DFT results

Task: estimate the RPBE//rev-vdW-DF2 result for the dissociation step *CH3N(C)CH2CH2N(CH)CH3 → *CH3N(C)CH2CH2NCH3 + *CH on the (110) facet of NiAl terminated by both Al and Ni.
Answer: E_a from the adsorbed reactant 0.63 eV